{"formula": "In3Ga5Te4Se4", "sg": "Pm", "case": "arsenic dopant on a selenium site (site 4 of 4), site fraction 1/8", "xc": "HSE06+D3(BJ)", "remark": "doubtful: it includes the strain energy of another functional's geometry", "substitution energy [eV]": 1.56}
{"formula": "Co3CuAl2", "sg": "P4mm", "case": "(110) facet, 5.9 Å thin film", "xc": "r2SCAN+rVV10", "work function φ [eV]": 4.67}
{"formula": "InGa2P2As", "sg": "P3m1", "xc": "r²SCAN", "unit cell dimension a [Å]": 4.011, "cell length c [Å]": 19.70}
{"formula": "TaNbN2", "sg": "P-6m2", "case": "(11-20) facet, 7.3 Å thin film", "xc": "GGA-PBEsol", "γ_surf [J m-2]": 3.33}
{"formula": "MoP2 (molybdenum diphosphide)", "sg": "Cmc21", "case": "nickel dopant on a molybdenum site, site fraction 1/12", "xc": "MACE-MPA-0 (machine-learned potential)", "substitution energy [eV]": 1.90}
{"formula": "La2Ni", "sg": "C2/m", "case": "neutral interstitial oxygen, calculated in a cell of 30 atoms", "xc": "GGA-PBEsol", "largest host-atom relaxation distance [Å]": 0.201}
{"formula": "Pb2AsI", "sg": "R3m", "case": "neutral H interstitial, 28-atom cell, from the pure elements", "xc": "GAM", "remark": "doubtful: it includes the strain energy of another functional's geometry", "E_form [eV]": 0.72}
{"formula": "Hf8Zr2C7N", "sg": "P1", "case": "closely spaced impurity pair", "xc": "r2SCAN+SOC", "remark": "doubtful: it includes the strain energy of another functional's geometry", "defect–defect interaction energy (negative if attractive) [eV]": 0.053}
{"formula": "LiBr (lithium bromide)", "sg": "P42/mnm", "case": "tellurium dopant on a bromine site, site fraction 1/16", "xc": "LAK", "remark": "doubtful: it includes the strain energy of another functional's geometry", "substitution energy [eV]": 3.22}
{"formula": "Cd5Se4Te", "sg": "I-4", "case": "(100) facet, 9.7 Å thin film", "xc": "HSE", "CBM depth below vacuum [eV]": 4.25}
{"formula": "VCrPd14", "sg": "P4/mmm", "xc": "r²SCAN", "unit cell dimension a [Å]": 5.498, "cell length c [Å]": 7.811}
{"formula": "W2CoPt", "sg": "I4/mmm", "xc": "r²SCAN", "unit cell dimension a [Å]": 3.763, "cell length c [Å]": 7.976}
{"formula": "AuCu2AlS4", "sg": "I-42m", "case": "neutral vacant aluminum site, calculated in a cell of 32 atoms", "xc": "r2SCAN+SOC", "DOS near EF (about ±0.4 eV) [states/eV per atom]": 0.655}
{"formula": "Sc6PtSe2", "sg": "P-62m", "xc": "SevenNet-0 (machine-learned potential)", "bulk elastic modulus [GPa]": 94}
{"formula": "Rb2NaNiF6", "sg": "Fm-3m", "case": "(110) surface, 5.9 Å film", "xc": "HSE", "CBM depth below vacuum [eV]": 4.50}
{"formula": "V2CoNi2Si4", "sg": "P3m1", "xc": "GGA-PBEsol", "average volume per atom [A^3/atom]": 13.2}
{"formula": "HfZr5Al6", "sg": "Imm2", "case": "closely spaced impurity pair", "xc": "HSE", "remark": "doubtful: it includes the strain energy of another functional's geometry", "defect–defect interaction energy (negative if attractive) [eV]": 0.005}
{"formula": "spinel magnesium orthogermanate", "xc": "r²SCAN", "unit cell dimension a [Å]": 8.248, "experimental value": "a = 8.255 Å (spinel, high-pressure phase)"}
{"formula": "Ir3CuAl4", "sg": "P4/mmm", "xc": "HSE", "remark": "doubtful: it includes the strain energy of another functional's geometry", "E_f [eV atom⁻¹]": -0.93}
{"formula": "LiUN2", "sg": "I41/amd", "case": "(001) surface, 8.3 Å film", "xc": "TASK", "magnetization M [μB/atom]": 0.25}
{"formula": "Mg2Au4AgAl", "sg": "R-3m", "xc": "r2SCAN+SOC", "DOS near EF (about ±0.4 eV) [states/eV per atom]": 0.252}
{"formula": "Ba2LaRuO6", "sg": "P-1", "case": "lutetium dopant on a barium site, site fraction 1/6", "xc": "HISS", "remark": "not the ground state; doubtful", "calculated widest gap in the density of states around EF [eV]": 0.923}
{"formula": "L12 Pt3Sn", "sg": "Pm-3m", "case": "(311) facet, 3.6 Å thin film", "xc": "HSE", "DOS near EF (about ±0.2 eV) [states/eV per atom]": 0.554}
{"formula": "HfNi4Si2", "sg": "P42/mnm", "case": "neutral Hf-on-Ni antisite, 28-atom cell, from the pure elements", "xc": "r²SCAN", "E_form [eV]": 1.04}